Simulation summary

r2SCAN meta-GGA gives La_Cu at the (111) intrinsic stacking fault in Cu (space group Fm-3m, no. 225) a Q_Bader(La), site nearest the fault plane of 1.11 e, a nearest-neighbour distance of La at the site closest to the fault plane of 2.687 Å, a Bader charge on La in the bulk-like region far from the fault of 1.09 e, a nearest-neighbor distance of La far from the fault of 2.686 Å and a V_rel (far from the fault) of 22.4 Å3.

r2SCAN meta-GGA gives La on Al's site in TiAl3 (space group I4/mmm) (the lowest of the inequivalent sites) a QTAIM atomic charge q(La) of 0.33 e, a magnetic moment on the La atom of 0.31 μB, a defect relaxation volume of 19.1 Å3, a shortest La-Ti interatomic distance of 2.86 Å and a shortest La-Al interatomic distance of 2.99 Å.

r2SCAN meta-GGA predicts that an extra La atom in organosilicate glass (SiCOH) with CH2 as a quarter of its bridges (charge +2, mean over cells' lowest sites) (remark: the glass is a bond-switching model) has a Bader effective charge of La, positive for electron loss of 1.74 e and a spin moment of the whole cell (N↑ − N↓) of 1 μB.

r2SCAN meta-GGA predicts that La_i in a-SiOCN:H (11% H) (charge q = +1, average of all cells) (remark: the glass is a bond-switching model) has a Bader charge of La at the highest-energy point of the migration path of 2.20 e, a total spin moment at the transition state (TS) of the hop of 0 μB, a distance from La to its nearest atom at the transition state of migration of 2.32 Å and a network deformation energy of the glass in the activated state of the diffusion hop of 8.08 eV.